| Compound | Case | Method | Remark | Initial-state ΔBE(O 1s) vs. the O mean in the defect-free film [eV] | Initial-state oxygen 1s core-electron binding energy minus that of the same atom without the defect [eV] |
|---|---|---|---|---|---|
| amorphous InGaZnO$_4$ (a-InGaZnO$_4$) | O atom (bonded to 3 In and 1 Ga; 2.72 Å from the defect) at interstitial H (charge -1; as a hydroxyl; nearest metals Zn at 2.5 Å, Ga at 2.6 Å, Ga at 2.6 Å, Zn at 2.7 Å and In at 3.0 Å) | r2SCAN | not checked against measurements; a learned potential made the glass; it may ionize in a larger cell; metals trap two of the electrons, and in HSE06 such forms are almost never as stable as charge +1; includes a lasting rearrangement of the glass; without the cell's charged background, about 0.2 eV higher per unit of positive charge; with the core hole its sign may differ | 0.07 | 0.01 |